First-principles data

Q: What does r2SCAN+rVV10 give for Cs3Li2SiSe2 (P-42m, no. 111)?
A: The E_form is -1.06 eV/atom.

Q: What does DFT-r2SCAN give for beta-Ge3N4?
A: The E_form is -0.14 eV/atom.
As measured, Ge3N4 (phase not stated) has a formation enthalpy of -65.3 kJ/mol (298 K).

Task: estimate the DFT-r2SCAN result for Ti3Cd2Al (P4mm, no. 99).
Answer: E_form -0.11 eV/atom

Q: What does DFT-r2SCAN give for Ca2U2O7 (Fd-3m, no. 227)?
A: The E_form is -3.47 eV/atom.